Computed values

- orthorhombic ordered ScGa$_{0.5}$Al$_{0.5}$ (Pmma, #51): DFT (r2SCAN) plasma frequency 3.48 eV, rms Fermi velocity 4.65 ×10⁵ m/s, resistivity times mean free path 20.2 ×10⁻¹⁶ Ω m², lowest plasma frequency 3.38 eV, highest plasma frequency 3.62 eV, resistivity times mean free path along best axis 19.2 ×10⁻¹⁶ Ω m²
- Li2GaMoF8 (Cmmm): r2SCAN+U hole mass (along a) 2.7 m_e, hole mass (along b) 5.9 m_e
- tetragonal Hf$_{2}$FeCoRh$_{2}$Al$_{2}$ (P$\bar{4}$m2, #115): DFT (r2SCAN) states at the Fermi level 0.16 per eV per atom
- C9H14N2O2 (P21): r2SCAN+rVV10 mean Bader charge (C) 0.47 e, mean Bader charge (H) 0.07 e, mean Bader charge (O) -1.25 e, mean Bader charge (N) -1.31 e
- Y2MgIrO6 (P21/c): DFT (r2SCAN) mean Bader charge (Y) 2.24 e, mean Bader charge (Mg) 1.75 e, mean Bader charge (Ir) 1.69 e, mean Bader charge (O) -1.32 e
- rhombohedral RbHoTe$_{2}$ (R$\bar{3}$m, #166): r2SCAN+rVV10 shifted to the HSE06 gap (remark: 4f levels left out) calculated onset above band gap 1.01 eV, onset of direct absorption at 10 per μm 3.03 eV, direct absorption at 589 nm 0.00 per μm, efficiency of an ideal solar cell 0.5 μm thick by direct absorption 3.0 %
- orthorhombic AgZn$_{2}$Ga$_{3}$ (Fddd, #70): DFT (r2SCAN) interband ε2 (3 eV) 15, interband ε2 (5 eV) 2.7
- CeBi2NpO8 (P-1): DFT (r2SCAN) energy of formation -2.44 eV/atom
- Cu2Nb8O21 (C2/m): DFT (r2SCAN) shear modulus 86.9 GPa, Young's modulus 231 GPa, Poisson ratio 0.33, density 5.87 g/cm³, hydrostatic bulk modulus 224 GPa, universal anisotropy index 0.56
- monoclinic Y$_{2}$Te$_{3}$ (C2/c, #15): r2SCAN+rVV10 energy above hull 31 meV/atom, cohesive energy 4.89 eV/atom, density 5.38 g/cm³, formation energy with spin-orbit coupling -1.645 eV/atom
- rhombohedral LiTaF$_{6}$ (R$\bar{3}$, #148): DFT (r2SCAN) energy above hull 0.0 meV/atom, cohesive energy 5.34 eV/atom, density 4.71 g/cm³, formation energy with spin-orbit coupling -3.490 eV/atom
- monoclinic La$_{6}$RuTe$_{5}$ (C2/m, #12): hybrid DFT (HSE06) sizes of the largest moments within atomic spheres (Ru) 0.28 μB, sizes of the largest moments within atomic spheres (La) 0.15 μB
- tetragonal Y$_{2}$Ni$_{3}$AuSn$_{4}$ (P$\bar{4}$m2, #115): DFT (r2SCAN) mean Bader charge (Y) 1.72 e, mean Bader charge (Ni) -0.65 e, mean Bader charge (Au) -1.09 e, mean Bader charge (Sn) -0.10 e
- monoclinic NaAlAs$_{2}$O$_{7}$ (P2$_{1}$/c, #14): DFT (r2SCAN) shear modulus 50.7 GPa, Young's modulus 129 GPa, Poisson ratio 0.27, density 4.03 g/cm³, hydrostatic bulk modulus 88.6 GPa, universal anisotropy index 0.51; vs measured: NaAlAs2O7 (monoclinic): density = 4.05 g/cm³ (X-ray density)
- monoclinic ZrMn$_{6}$Fe$_{6}$ (Cm, #8): DFT (r2SCAN) nearest neighbours (Fe–Fe) 2.35 Å, nearest neighbours (Mn–Mn) 2.45 Å, nearest neighbours (Mn–Fe) 2.48 Å, nearest neighbours (Zr–Mn) 2.91 Å
- monoclinic La$_{4}$GeSb$_{2}$Te (P2/m, #10): r2SCAN+rVV10 (remark: metallic, and in good metals electrons carry most of the heat) bulk over shear modulus 1.76, longitudinal sound speed 4.06 km/s, transverse sound speed 2.31 km/s, mean sound speed 2.56 km/s, Debye temperature 237 K, minimum lattice thermal conductivity 0.46 W/(m K)